(11-20) GaInPAs surface (space group P3m1), 6.1 Å film by DFT-PBEsol => electron affinity 4.43 eV
BN (space group P-6m2), 2D sheet, 5 layers by PBE0@PBE => electron affinity 0.57 eV; vs experimental value: BN (cubic, F-43m): electron affinity -0.3 eV